Computed values

hybrid DFT (HSE06) run on Nb5Ge(0 1 0) slab (space group Cmmm), 20.3 Å thick film (remark: doubtful: it includes the strain energy of another functional's geometry) finished: surface energy per unit area = 2.80 J/m^2
rev-vdW-DF2 run on Sn3Ge5C2(1 0 0) slab (space group Imm2), 7.7 Å thick film finished: surface energy per unit area = 0.67 J/m^2
PET-OMat-S (machine-learned potential) run on Hf3VAl2C2(11-20) slab (space group P3m1), 4.7 Å thick film finished: surface energy per unit area = 2.15 J/m^2
PET-OMat-S (machine-learned potential) run on SrHg2In2 (space group I4/mmm), (100) surface, 4.6 Å film finished: surface energy per unit area = 0.46 J/m^2
DFT (r2SCAN) run on Au6Ag5Ge(0 0 1) slab (space group Immm), 12.2 Å thick film finished: surface energy per unit area = 1.04 J/m^2
DFT (r2SCAN) run on GdAg2(0 0 1) slab (space group I4/mmm), 13.9 Å thick film finished: surface energy per unit area = 1.20 J/m^2
CHGNet 0.3.0+D3(BJ) (machine-learned potential) run on potassium tetrafluoropalladate(II) (space group C2/m), (1 1 0) surface, 10.0 Å thick film finished: surface energy per unit area = 0.38 J/m^2
DFT (PBEsol) run on In3Ga2Te5(1 1 0) slab (space group I4/mmm), 6.1 Å thick film finished: surface energy per unit area = 0.18 J/m^2
DFT (PBEsol) run on Fr2NaFeCl6(1 1 0) slab (space group Fm-3m), 7.3 Å thick film finished: surface energy per unit area = 0.19 J/m^2
DFT (r2SCAN) run on Pd2NiAu(11-20) slab (space group R-3m), 9.6 Å thick film finished: surface energy per unit area = 1.62 J/m^2
r²SCAN+D3(BJ)-ATM run on Sr2Zn6Ga3(10-10) slab (space group P-62m), 13.3 Å thick film (remark: doubtful: it includes the strain energy of another functional's geometry) finished: surface energy per unit area = 0.89 J/m^2
HISS run on Rb2Si2Se5 (space group C2/c), (100) surface, 7.9 Å film (remark: doubtful: it includes the strain energy of another functional's geometry) finished: surface energy per unit area = 0.10 J/m^2
DFT (PBEsol) run on RuRh2Co2Al5(0 1 0) slab (space group Cm), 8.2 Å thick film finished: surface energy per unit area = 2.46 J/m^2
hybrid DFT (HSE06) run on Mg4La5Al(1 1 0) slab (space group P4/mmm), 10.9 Å thick film (remark: doubtful: it includes the strain energy of another functional's geometry) finished: surface energy per unit area = 0.83 J/m^2
DFT (r2SCAN) run on rutile lead dioxide(1 1 0) slab, 10.6 Å thick film finished: surface energy per unit area = 0.85 J/m^2
DFT (r2SCAN) run on VMn2Co(1 1 0) slab (space group Fm-3m), 4.0 Å thick film (remark: doubtful) finished: surface energy per unit area = 2.20 J/m^2